We ran PBE+D3 on P substituting for Te (3-fold site) in a sheet of Sb2Te3 (16.7% P) (remark: doubtful) and found that its work function Φ is 4.96 eV.

We ran DFT-PBE on the (010) surface of W2Si3Ge (Amm2) (6.9 Å film) (remark: doubtful) and found that its average DOS within approximately ±0.2 eV of the Fermi level is 0.633 states/eV per atom.